Calculated properties

formula  symmetry  system  functional  remark  result
sinoite (Si2N2O)  -  substitutional C impurity at the N site paired with an O-on-N antisite (C_{N}–O_{N}), charge +1, spin 1/2, about C1 symmetry, nucleus: Si with 2 O at 1.59 to 1.78 Å, 1 N at 1.69 Å and 1 C at 1.79 Å, 1.79 Å from the atom with the most spin  DD-PBE0 on HSE06 geometries  -  Voronoi atomic spin population ρ 0.018 electrons
amorphous In-Zn-O with In:Zn = 1:5  -  O atom (bonded to 1 In and 3 Zn; 3.38 Å from the defect) at interstitial H (charge +1; as a hydroxyl; nearest metals Zn at 2.4 Å, Zn at 2.4 Å, Zn at 2.5 Å, In at 2.7 Å and Zn at 2.7 Å)  r2SCAN meta-GGA  such values missed their lab check; a learned potential made the glass  NQCC C_Q for ¹⁷O -2.72 MHz; quadrupolar asymmetry 0.48
a-In2O3:O_i  -  averaged over sites, E_F = CBM, ½O2 reference  HSE06 (relaxed in HSE06)  a learned potential made the glass; not checked against measurements, and a related check on crystals missed  defect formation energy, q = -1 0.58 eV; defect formation energy, q = -2 -0.37 eV
cation-deficient wurtzite AlN with 2.08% of cation sites vacant to compensate Hf on 6.25% of cation sites  -  (0001) epitaxial film, biaxial strain of -1%, alloy modelled by one Al44Hf3N48 SQS, spatially uniform P reversal passing through hexagonal BN-like layers  DFT-LDA  not checked against measurements  ferroelectric switching barrier 396.2 meV per formula unit; E_reversed − E_initial (dopants fixed in place) 2.9 meV per formula unit; ferroelectric polarization P_s along c, half of the total reversal 2P_s 134.3 μC/cm2
single Re atom on freestanding GaS monolayer with one S vacancy in the top S layer  -  -  r2SCAN+rVV10  not checked against measurements; the top is a crossing of two electronic states; a trap on the path costs more to leave; from below, a trap on the path costs more to leave; the highest hop lies on one face, not in the crossing; leaving the opening costs more  crossing barrier from the upper face to the lower face, with the landed adatom as initial state 3.51 eV; through-layer migration barrier for an atom landing on the lower face, relative to its landing site 0.58 eV
SrF2(111)  -  top Sr atom (originally bonded to 7 F) carrying 1 Br (the surface has 1 F fewer), 1.29 nm² cell  r2SCAN+rVV10  -  QTAIM charge of the Sr atom 1.70 e; outward movement of the Sr atom 0.01 Å; shortest bond length between the Sr atom and the surface 2.45 Å; number of bonds still linking the Sr atom to the surface 6
hydroxylated (101) face of α-cristobalite SiO2 with 4.9 OH nm⁻² present as single silanols  -  loss peak (mostly the O-H stretch of weakly hydrogen-bonded OH bonded to Si; the higher in wavenumber of 2 such) in the infrared difference spectrum (after less before, reacting groups only, field normal to the surface, 20 cm-1 line width) of the step O-H* + InMe3 → O-InMe2* + CH4, 1.6 nm² surface cell  r2SCAN+rVV10  not checked against measurements; the product may have lower forms  decrease in IR intensity per cell (single-line equivalent, matched by peak height) 8.9 km/mol
amorphous HfO2 with 6.7 F per nm²  -  F atom (bonded to Xe, and to Hf of the surface) of intact adsorbed XeF2, coverage 0.84 per nm²  r2SCAN ΔSCF on r2SCAN+rVV10 geometries  not checked against measurements; one small patch, and a learned potential made the glass; the surface is metastable, as it has a lower form; at best metastable, as a reacted form is lower; less sure, as electrons probably drifted into a level that the hole pulls down  F 1s binding energy shift relative to F bonded to Xe in gas-phase XeF2 0.37 eV; F 1s BE shift due to final-state effects, referenced to F bound to Xe in XeF2 vapor -1.36 eV
zinc blende InSb  F-43m  substitutional Nb impurity at the In site (Nb_{In}), using elemental reference phases for the atomic chemical potentials  HSE06 hybrid DFT  an unsure finite-size correction; a hybrid suits this metal reservoir poorly; not checked against measurements  defect formation energy E^f for a mid-gap Fermi level 1.84 eV; lowest-formation-energy charge state at midgap 0.00 e; defect formation energy of the 0 charge state for E_F at the valence band edge 1.84 eV
wet-etch step in which aqueous OH⁻ with N(CH3)4⁺ cleaves the Ge-Ge bond of GeH(OH)2-GeH3 (cluster model of Ge)  -  3 extra explicit H2O, [preassociated etchant] = 1 M, associative mechanism  ωB97M-V/C-PCM//B3LYP-D4  this method missed its lab check  Gibbs free energy of the product complex relative to the separated reactants at 25 °C -3.9 kJ mol⁻¹
cubic Y2O3  Ia-3  substitutional F impurity at the O site paired with the H interstitial (F_{O}–H_{i}), charge 0, C1 symmetry, local vibrational mode: the 2nd highest of 3  HSE06 at r2SCAN's lattice  -  ω_harm (80-site cell, 1 k-point) 1136 cm^-1
reaction MoO2Cl2* + H* → MoO2Cl* + HCl* on Si-terminated Mo3Si(110) precovered with 14.8 H per nm²  -  supercell area of 1.35 nm²  harmonic transition-state theory on rev-vdW-DF2  this method missed its lab check on clean surfaces' barriers; the layer rearranges into a higher form than its reference, and a lower one may exist; an adsorbed state may be short-lived; may be too fast, as any rise to the separated fragments isn't counted  lg(k_f/s⁻¹) at 200 °C, site-normalised, unit coverages 3.9; lg(k_f/s⁻¹) at 300 °C, site-normalised, unit coverages 5.7; lg(k_f/s⁻¹) at 400 °C, site-normalised, unit coverages 6.9